At the DFT (PBEsol) level, a (001)-oriented Pt2Th surface (I4/mmm, #139) (film thickness 7.2 Å) shows a density of states within about 0.2 eV of the Fermi level of 0.343 states/eV per atom.
According to DFT (PBEsol), Al5Co4Fe (P4/mmm, #123) has a density of states within about 0.2 eV of the Fermi level of 0.479 states/eV per atom, a spin polarisation near the Fermi level of -30.05 %, a shear modulus (Hill average) of 126.3 GPa, a Young's modulus (Hill average) of 311.3 GPa, an elastic constant C11 of 315.9 GPa and an elastic constant C12 of 141.1 GPa.